Computed values

r²SCAN+rVV10, harmonic gives Ag2GeS3 [Cmc21] a lowest phonon among the waves that double the cell (negative if imaginary) by r2SCAN of 5 cm⁻¹, a highest phonon at Γ without the LO shift by r2SCAN of 421 cm⁻¹, a lowest optical phonon at Γ (negative if imaginary) by r2SCAN of 23 cm⁻¹, a mean phonon frequency by r2SCAN of 181 cm⁻¹, a zero-point energy by r2SCAN of 33.7 meV per atom and a ratio of the lowest phonon gap's upper edge to its lower (1 if there is no gap) by r2SCAN of 1.12. r²SCAN+rVV10, harmonic predicts that Ag2GeTe3 [Imm2] has a lowest phonon among the waves that double the cell (negative if imaginary) by r2SCAN of 16 cm⁻¹, a highest phonon at Γ without the LO shift by r2SCAN of 230 cm⁻¹, a lowest optical phonon at Γ (negative if imaginary) by r2SCAN of 20 cm⁻¹, a mean phonon frequency by r2SCAN of 107 cm⁻¹, a zero-point energy by r2SCAN of 19.9 meV per atom and a ratio of the lowest phonon gap's upper edge to its lower (1 if there is no gap) by r2SCAN of 1.1. r²SCAN+rVV10, harmonic gives CuAu-ordered Ga2SbAs [P-4m2] a lowest phonon among the waves that double the cell (negative if imaginary) by r2SCAN of 48 cm⁻¹, a highest phonon at Γ without the LO shift by r2SCAN of 248 cm⁻¹, a lowest optical phonon at Γ (negative if imaginary) by r2SCAN of 66 cm⁻¹, a mean phonon frequency by r2SCAN of 163 cm⁻¹, a zero-point energy by r2SCAN of 30.3 meV per atom and a ratio of the lowest phonon gap's upper edge to its lower (1 if there is no gap) by r2SCAN of 1. r²SCAN+rVV10, harmonic gives Sr3Zn2Bi4 [C2/m] a lowest phonon among the waves that double the cell (negative if imaginary) by r2SCAN of 25 cm⁻¹, a highest phonon at Γ without the LO shift by r2SCAN of 150 cm⁻¹, a lowest optical phonon at Γ (negative if imaginary) by r2SCAN of 38 cm⁻¹, a mean phonon frequency by r2SCAN of 90 cm⁻¹, a zero-point energy by r2SCAN of 16.8 meV per atom and a ratio of the lowest phonon gap's upper edge to its lower (1 if there is no gap) by r2SCAN of 1. r²SCAN+rVV10, harmonic gives Sc5GeTe5 [C2/m] a lowest phonon among the waves that double the cell (negative if imaginary) by r2SCAN of 43 cm⁻¹, a highest phonon at Γ without the LO shift by r2SCAN of 237 cm⁻¹, a lowest optical phonon at Γ (negative if imaginary) by r2SCAN of 59 cm⁻¹, a mean phonon frequency by r2SCAN of 147 cm⁻¹, a zero-point energy by r2SCAN of 27.4 meV per atom and a ratio of the lowest phonon gap's upper edge to its lower (1 if there is no gap) by r2SCAN of 1. r²SCAN+rVV10, harmonic predicts that Ag4CdGe2S7 [Cc] has a lowest phonon among the waves that double the cell (negative if imaginary) by r2SCAN of 17 cm⁻¹, a highest phonon at Γ without the LO shift by r2SCAN of 420 cm⁻¹, a lowest optical phonon at Γ (negative if imaginary) by r2SCAN of 24 cm⁻¹, a mean phonon frequency by r2SCAN of 182 cm⁻¹, a zero-point energy by r2SCAN of 33.9 meV per atom and a ratio of the lowest phonon gap's upper edge to its lower (1 if there is no gap) by r2SCAN of 1.11. r²SCAN+rVV10, harmonic gives PdSbAs [P213] a lowest phonon among the waves that double the cell (negative if imaginary) by r2SCAN of 55 cm⁻¹, a highest phonon at Γ without the LO shift by r2SCAN of 223 cm⁻¹, a lowest optical phonon at Γ (negative if imaginary) by r2SCAN of 78 cm⁻¹, a mean phonon frequency by r2SCAN of 158 cm⁻¹, a zero-point energy by r2SCAN of 29.5 meV per atom and a ratio of the lowest phonon gap's upper edge to its lower (1 if there is no gap) by r2SCAN of 1. r²SCAN+rVV10, harmonic gives imiterite Ag2HgS2 a lowest phonon among the waves that double the cell (negative if imaginary) by r2SCAN of 21 cm⁻¹, a highest phonon at Γ without the LO shift by r2SCAN of 331 cm⁻¹, a lowest optical phonon at Γ (negative if imaginary) by r2SCAN of 24 cm⁻¹, a mean phonon frequency by r2SCAN of 137 cm⁻¹, a zero-point energy by r2SCAN of 25.5 meV per atom and a ratio of the lowest phonon gap's upper edge to its lower (1 if there is no gap) by r2SCAN of 1.24. r²SCAN+rVV10, harmonic gives Ba4Pt2Br [R-3m] a lowest phonon among the waves that double the cell (negative if imaginary) by r2SCAN of 8 cm⁻¹, a highest phonon at Γ without the LO shift by r2SCAN of 118 cm⁻¹, a lowest optical phonon at Γ (negative if imaginary) by r2SCAN of 20 cm⁻¹, a mean phonon frequency by r2SCAN of 74 cm⁻¹, a zero-point energy by r2SCAN of 13.8 meV per atom and a ratio of the lowest phonon gap's upper edge to its lower (1 if there is no gap) by r2SCAN of 1. r²SCAN+rVV10, harmonic predicts that CsBi3Se5 [Pnma] has a lowest phonon among the waves that double the cell (negative if imaginary) by r2SCAN of 9 cm⁻¹, a highest phonon at Γ without the LO shift by r2SCAN of 184 cm⁻¹, a lowest optical phonon at Γ (negative if imaginary) by r2SCAN of 13 cm⁻¹, a mean phonon frequency by r2SCAN of 96 cm⁻¹, a zero-point energy by r2SCAN of 17.9 meV per atom and a ratio of the lowest phonon gap's upper edge to its lower by r2SCAN with dispersion forces (1 if there is no gap) of 1. r²SCAN+rVV10, harmonic gives Ga2TeSe2 [I41md] a lowest phonon among the waves that double the cell (negative if imaginary) by r2SCAN of 29 cm⁻¹, a highest phonon at Γ without the LO shift by r2SCAN of 288 cm⁻¹, a lowest optical phonon at Γ (negative if imaginary) by r2SCAN of 47 cm⁻¹, a mean phonon frequency by r2SCAN of 151 cm⁻¹, a zero-point energy by r2SCAN of 28.0 meV per atom and a ratio of the lowest phonon gap's upper edge to its lower (1 if there is no gap) by r2SCAN of 1.05. r²SCAN+rVV10, harmonic gives In5As3Se3 [Pmm2] a lowest phonon among the waves that double the cell (negative if imaginary) by r2SCAN of 10 cm⁻¹, a highest phonon at Γ without the LO shift by r2SCAN of 242 cm⁻¹, a lowest optical phonon at Γ (negative if imaginary) by r2SCAN of 30 cm⁻¹, a mean phonon frequency by r2SCAN of 140 cm⁻¹, a zero-point energy by r2SCAN of 26.1 meV per atom and a ratio of the lowest phonon gap's upper edge to its lower by r2SCAN with dispersion forces (1 if there is no gap) of 1. r²SCAN+rVV10, harmonic gives SrPtIn4 [Cmcm] a lowest phonon among the waves that double the cell (negative if imaginary) by r2SCAN of 28 cm⁻¹, a highest phonon at Γ without the LO shift by r2SCAN of 180 cm⁻¹, a lowest optical phonon at Γ (negative if imaginary) by r2SCAN of 42 cm⁻¹, a mean phonon frequency by r2SCAN of 102 cm⁻¹, a zero-point energy by r2SCAN of 19.1 meV per atom and a ratio of the lowest phonon gap's upper edge to its lower by r2SCAN with dispersion forces (1 if there is no gap) of 1. r²SCAN+rVV10, harmonic gives PtIrTe3 [R-3m] a lowest phonon among the waves that double the cell (negative if imaginary) by r2SCAN of 14 cm⁻¹, a highest phonon at Γ without the LO shift by r2SCAN of 178 cm⁻¹, a lowest optical phonon at Γ (negative if imaginary) by r2SCAN of 24 cm⁻¹, a mean phonon frequency by r2SCAN of 125 cm⁻¹, a zero-point energy by r2SCAN of 23.3 meV per atom and a ratio of the lowest phonon gap's upper edge to its lower (1 if there is no gap) by r2SCAN of 1.06.